Computed values

thermal ALD of Ir on Ir(111) using IrCl(CO)3 and HCHO, doses: 10 Pa for 2 s then 100 Pa for 10 s, with 5 s purges by a mean-field microkinetic model on r²SCAN+rVV10//rev-vdW-DF2 (worse than guessing on published processes) (remark: this model missed its lab check; the model has no sink for the precursor's carbon, so any that stays limits growth; unlimited, CVD-like growth from an endless supply of gas) -> net Ir deposition per ALD cycle at 300 °C 9.6 atoms/nm², net Ir deposition per ALD cycle at 400 °C 200 atoms/nm²